Calculated properties

Task: estimate the r2SCAN result for a (010) slab of BaPd2SbBi (Pmm2) (17.1 Å film) (remark: doubtful: it includes the strain energy of another functional's geometry).
Answer: surface energy 0.65 J m⁻²

Task: estimate the PET-OMAD-S+D3(BJ) (machine-learned potential) result for GaAlNP (P3m1).
Answer: polycrystalline shear modulus in the Voigt-Reuss-Hill approximation 52.02 GPa, aggregate Young's modulus Y (VRH) 136.4 GPa, elastic constant C11 187.3 GPa, elastic constant C12 80.80 GPa, elastic constant C13 78.44 GPa and elastic constant C33 238.8 GPa

Task: estimate the vdW-DF result for a silver atom occupying an iron lattice site in CdI2-type iron dibromide (25% Ag).
Answer: average DOS within approximately ±0.4 eV of the Fermi level 0.783 states/eV per atom, spin polarization ratio near the Fermi energy -78.23 %, cell spin magnetic moment 13 Bohr magnetons and highest spin moment of any atom 3.600 Bohr magnetons

Task: estimate the PBE result for a (11-20) slab of IrPtAl3 (P3m1) (6.3 Å film).
Answer: E_vac − E_F 4.74 eV

Task: estimate the r2SCAN result for a neutral germanium vacancy defect (site 3 of 4) in ordered Sn0.375Si0.125Ge0.5 (P3m1) (32-atom cell, from the pure elements) (remark: doubtful: it includes the strain energy of another functional's geometry).
Answer: ΔE_f 2.08 eV

Q: What does PBE give for α-cristobalite-like carbon dioxide?
A: The length of lattice vector a is 4.072 angstrom, the c lattice constant is 5.645 angstrom, the density is 3.124 g/cc, the mean nearest-neighbour (NN) spacing is 1.376 angstrom and the shortest interatomic distance d_min is 1.376 angstrom.
As measured, CO2 (solid, Pa-3) has a density of 1.56 g/cm³ (solid).

Task: estimate the PBE result for a film, in (001) orientation, of MoPt (about 10 Å thick ({10-10} on the underlying hexagonal axes), with Ag for the outermost Pt).
Answer: calculated band gap E_g 0.00 eV

Q: What does PBE+D3(BJ) give for a (100) slab of magnesium metasilicate (MgSiO3) (C2/m) (18.5 Å film)?
A: The IP is 7.70 eV.

Task: estimate the PW91 result for a film, in (010) orientation, of K2Au2GeSe4 (about 10 Å thick (on the ordered crystal's own axes), with S for the outermost Se).
Answer: calculated band gap E_g 1.50 eV

Task: estimate the PBE+D4 result for a (100) slab of CaMgH4 (P21/m) (5.8 Å film).
Answer: electron affinity 2.89 eV

Q: What does Stillinger-Weber (force field) give for Cd3HgZnTe5 (R3m)?
A: The V/N is 32.7 Å3/atom.

Q: What does WC give for θ-tantalum(III) nitride (P-6m2)?
A: The calculated band gap E_g is 0.00 eV.
As measured, TaN (ε, hexagonal, P-62m) has a band gap of 0 eV (a metal, no gap).

Task: estimate the PBE result for a sheet of Hf2Zr2Se5S3 (remark: doubtful: it includes the strain energy of another functional's geometry).
Answer: alloy formation energy referenced to the corresponding HfZrSe4 and HfZrS4 sheets 1.598 meV per atom

Q: What does PBE give for a (010) slab of MoPt2-type VNi2 (8.8 Å film)?
A: The average DOS within approximately ±0.2 eV of the Fermi level is 1.259 states/eV per atom.

Task: estimate the PBEsol result for the (010) surface of InAlB2Sb4 (Cm) (6.1 Å film).
Answer: mean nearest-neighbour (NN) spacing 2.276 angstrom, separation of the film's two opposite outermost atomic planes 4.889 angstrom and shortest interatomic distance d_min 1.731 angstrom

Task: estimate the revPBE result for a (100) slab of YTiGe (P4/nmm) (4.0 Å film) (remark: doubtful: it includes the strain energy of another functional's geometry).
Answer: surface energy 1.49 J m⁻²